low-cristobalite SiO2(101) with 4.9 single silanol groups per square nanometre, reaction O-Hf(NEtMe)3* + N2H4 → O-Hf(NEtMe)2(NHNH2)* + HNEtMe (co-reactant's ligand exchange; following O-H* + Hf(NEtMe)4 → O-Hf(NEtMe)3* + HNEtMe; the grafted Hf is bonded to one O and one OH of the surface), lateral cell area of 1.63 nm² | HSE06-D3(BJ)//r2SCAN+rVV10 (remark: not checked against measurements; includes a rearrangement after desorption; other bonds change too) | desorption energy of the gaseous product: -0.10 eV